First-principles data

| formula | symmetry | functional | remark | energy of mixing from SnSi2Ge3 and PbSi2Ge3 in the Pmn21 structure [meV/atom] |
|---|---|---|---|---|
| SnPbSi₄Ge₆ | Pm | SCAN | doubtful: it includes the strain energy of another functional's geometry | 0.935 |